Simulation summary

According to PBEsol, O4SrW(110) surface (space group Cmc21) (11.2 Å thick film) (remark: doubtful: the cells may differ in a second way, such as a distortion that only some of them made, so their differences needn't come from the stated change) has an ionization energy of 6.06 eV.
At the PET-MAD-S 1.6 (machine-learned potential) level, Pt5SSe3 (space group P1) shows a bulk modulus of 139 GPa.
At the HSE06 level, Ge4Pd2Pt(10-11) surface (space group R-3m) (13.5 Å thick film) shows a calculated band gap of 0.00 eV.
At the PBEsol level, AlGa3P4S12Se4 (space group P1) shows a calculated band gap of 1.81 eV.
According to PBEsol, iridium-site platinum in Al4IrPd3 (space group R3) (1 out of 4) has a density of states within about 0.4 eV of the Fermi level of 0.362 states/eV per atom.
At the AM05 level, PtTa3 (space group Pm-3n) (remark: doubtful: it includes the strain energy of another functional's geometry) shows a formation energy of -0.42 eV/atom.
According to rVV10, hafnium-site magnesium in 1T-HfTe2 (space group P-3m1) (doped with 11.1% magnesium) has a density of states within about 0.4 eV of the Fermi level of 0.316 states/eV per atom.
According to PBEsol, CdHgTe3Zn(11-20) surface (space group P3m1) (6.7 Å thick film) has an electron affinity of 3.87 eV.
According to PET-MAD-S 1.6 (machine-learned potential), gallium-site aluminum (site 2 of 2) in Ga3O2Sc9 (space group P-3m1) (1 out of 6) has a substitution energy of 0.29 eV.
At the optPBE-vdW level, Hf2InNi4Zn(10-10) surface (space group P-3m1) (3.6 Å thick film) shows a work function of 4.01 eV.
According to LDA, the (010) surface of TiCo6Al5 (space group Cmmm) (12.0 Å film) (remark: doubtful: it includes the strain energy of another functional's geometry) has a surface energy of 2.34 J/m2.
According to r2SCAN, Fe4GaTi3(110) surface (space group P4/mmm) (4.1 Å thick film) (remark: doubtful: it includes the strain energy of another functional's geometry) has a surface energy of 1.84 J/m2.
At the HSE06 level, As3In8PSb4 (space group Pm) shows a calculated gap between filled and empty levels of 0.051 eV.
According to DD-RSH-CAM, the neutral zirconium vacancy (6-fold site) in N4Zr3 (space group R-3m) (28-atom supercell) (remark: doubtful) has a net spin moment of the cell of 2 μB.
At the HSE06 level, BeHg3Te4(100) surface (space group I-42m) (9.4 Å thick film) shows an electron affinity of 4.49 eV.
At the HSE06 level, Si substituting for Ge (site 3 of 3) in Ca5Ge3O11 (space group P-1) (1 in 6) shows a calculated widest gap near the Fermi level of 5.311 eV and a calculated gap between filled and empty levels of 5.311 eV.
According to PET-MAD-S 1.6 (machine-learned potential), NbPd12Sb2Zr (space group I4/mmm) has a volume of 16.1 Å³/atom.
According to optB88-vdW, the neutral gold vacancy (8-fold site) in Au4BaIn6 (space group P-6m2) (33-site supercell, all Δμ = 0 relative to the elemental phases) (remark: doubtful: it includes the strain energy of another functional's geometry) has a formation energy of 0.75 eV.
At the rVV10 level, Al5GaIn2S4Te4 (space group Cm) shows an energy of mixing from InGa3Te2S2 and InAl3Te2S2 in the P3m1 structure of 2.582 meV/atom.
At the r2SCAN level, P substituting for N in Ti5C4N (space group R-3m) (1 in 4) shows a density of states within about 0.4 eV of the Fermi level of 0.212 states/eV per atom.
According to HSE06, Nb5Ru3(110) surface (space group P4/mmm) (11.2 Å thick film) has a work function of 4.30 eV.
According to r2SCAN, a neutral La vacancy in La3Ru2 (space group R-3c) (30-atom cell, La-rich) (remark: doubtful) has a formation energy of 2.45 eV.
At the PBEsol level, GaN2Ti4 (space group Cmcm) shows a bulk modulus of 197 GPa.
At the r2SCAN level, zircon-type AsO4Yb shows an elastic constant C44 of 77.49 GPa, a Poisson's ratio (Hill average) of 0.305, a longitudinal speed of sound in a polycrystal of 6.059 km/s, a transverse speed of sound in a polycrystal of 3.211 km/s and an elastic Debye temperature of 460.1 K.
According to r2SCAN, AgMn2Se4Sn (space group I-42m) has a density of states within about 0.4 eV of the Fermi level of 0.275 states/eV per atom, a spin polarisation near the Fermi level of 2.78 % and a largest spin moment on one atom of 4.404 μB.
According to r2SCAN, Fe4Pd4Rh(110) surface (space group I4/mmm) (11.2 Å thick film) has a mean distance to the nearest neighbour of 2.576 Å, a distance between the film's outermost nuclei of 9.482 Å and a shortest distance between two atoms of 2.534 Å.
According to r2SCAN, chromium-site iron in CrGaTa (space group C2/m) (1 out of 12) (remark: doubtful) has a density of states within about 0.4 eV of the Fermi level of 0.686 states/eV per atom, a spin polarisation near the Fermi level of 1.18 %, a net spin moment of the cell of 4.416 μB and a largest spin moment on one atom of 2.429 μB.
At the r2SCAN+D3(BJ) level, AsAuTe(001) surface (space group C2/m) (6.6 Å thick film) (remark: doubtful: it includes the strain energy of another functional's geometry) shows a surface energy of 0.28 J/m2.
At the revTPSS level, As4InSiZn2 (space group Fmm2) shows a calculated band gap of 0.00 eV.
According to HSE06, Ag3Al4Ba2Ga (space group P-4m2) has an elastic constant C33 of 67.52 GPa, an elastic constant C44 of 29.89 GPa and a Poisson's ratio (Hill average) of 0.304.
According to PBEsol, Co2Ni5Pd (space group R3m) has a lowest optical phonon at the zone centre (negative if imaginary) of 56.54 cm⁻¹.
According to PBEsol, a (110) thin film of AlCr4 (parent-cubic {310} orientation, thickness of about 9 Å, with replacement of the outermost chromium by vanadium) has a density of states within about 0.2 eV of the Fermi level of 0.829 states/eV per atom.